At the DFT-PBE level, SnZrSe3 (R3m) (remark: doubtful: it includes the strain energy of another functional's geometry) shows a formation enthalpy of -0.81 eV/atom.